Crystal; Space group; Case; Method; Remark; Result
LiIn5S4Se4; P-42m; uniaxial strain ε = +2% along [110]; DFT (r2SCAN); doubtful; hole mass (harmonic mean over directions) 0.547 m_e
Cr4BC; I422; +0.8% (001) biaxial strain; DFT (PBEsol); -; "density of states within about 0.2 eV of the Fermi level 0.854 states/eV per atom; energy relative to the unstrained cell 2.082 meV/atom; mean in-plane stress, positive in tension 4.657 GPa"
Sc2IrCoGa4; Amm2; -1% (001) biaxial strain; DFT (r2SCAN); -; volume 16 Å³ per atom
inverse Heusler Fe2CoGe; -; uniaxial strain ε = -1% along [001]; DFT (r2SCAN); doubtful: the reference from which the result counts may be unsound; energy relative to the unstrained cell -0.974 meV/atom